Computed values

| compound | symmetry | case | method | remark | result |
|---|---|---|---|---|---|
| In3NSb2 | I-4m2, #119 | - | v2-sregTM | - | electronic DOS in a window of about ±0.4 eV centered on the Fermi energy 0.251 states/eV per atom |
| LaFe2Si | - | (11-20) film, about 8 Å thick (on the ordered crystal's own axes), with Mn for the outermost Fe | DFT (r2SCAN) | - | total magnetic moment per atom 1.49 Bohr magnetons per atom |
| CdAt2 | P-3m1, #164 | - | HLE16 | - | orientationally averaged electronic relative permittivity εr,∞ 4.580; directionally averaged long-wavelength refractive index 2.140; birefringence (ne − no) -0.248 |
| Mg2VI6 | P-1 | Cl substituting for I (next to 3 Mg), 1 in 24 | r²SCAN+D3(BJ) | - | cell parameter a 4.107 angstrom; unit-cell parameter b 8.347 angstrom; cell parameter along the c axis 9.288 angstrom; mean distance between the dopant and its 3 nearest neighbours 2.571 angstrom; volume change per atom -1.087 % |
| Sr-Pd-Ag compound Sr2Pd2Ag | P4/mbm, #127 | (100) facet, 7.4 Å thick layer | DFT (PBEsol) | doubtful | electronic DOS in a window of about ±0.2 eV centered on the Fermi energy 0.340 states/eV per atom |
| HfSSe | P1 | Sb substituting for Se (site 1 of 5), 1 in 10 | DFT (LDA) | doubtful | net spin magnetic moment per cell 0.001 μB; highest spin moment of any atom 0.000 μB |
| Fe-Pd compound Fe4Pd5 | I4/mmm, #139 | (100) facet, 8.0 Å thick layer | HSE12 | doubtful: it includes the strain energy of another functional's geometry | surface energy 1.55 J/m^2 |
| Th2S2SeH2 | R-3m, #166 | two-dimensional (2D) nanosheet, 1 layer thick | r²SCAN+rVV10 | - | IP 7.52 eV |
| Ta-Pd compound Ta2Pd | P4/nmm, #129 | (100) facet, 8.2 Å thick layer | MS1 | doubtful: it includes the strain energy of another functional's geometry | surface energy 2.70 J/m^2 |
| A15 V3Au | Pm-3n, #223 | Hf-on-vanadium substitution, 1 of 24 replaced | DFT (PBEsol) | doubtful | net spin magnetic moment per cell 2.76 μB |
| Sc-Zr-Al compound ScZrAl | I4mm, #107 | Hf-on-Zr substitution, 1 of 9 replaced | hybrid DFT (HSE06) | - | substitution energy 0.11 eV |
| (001)-oriented Hf2ZrCN2 surface | Immm, #71 | 9.7 Å thick layer | optPBE-vdW | - | electronic DOS in a window of about ±0.2 eV centered on the Fermi energy 0.500 states/eV per atom |